Simulation summary

1. decomposition of surface-bound POF3 to surface-bound PF2O and fluorine adatom on Rh(100): rev-vdW-DF2 TS P···F distance (bond cleavage) 2.00 Å, ν‡ (magnitude of the imaginary frequency, fixed slab) 210 cm⁻¹, transition-state net Bader charge of the adsorbate -0.87 e, ZPE(TS) − ZPE(reactant state) -0.03 eV